First-principles data

GaIr$_{2}$Sc in No. 123 by r²SCAN → atomic volume 15.1 Å³ per atom
In2TiO3 in Pnma by r2SCAN+U → atomic volume 17.9 Å³ per atom
inverse spinel cobalt gallate in No. 74 by r2SCAN+U → atomic volume 10.3 Å³ per atom
MnWY$_{2}$Si$_{2}$C in No. 8 by r²SCAN → atomic volume 16.9 Å³ per atom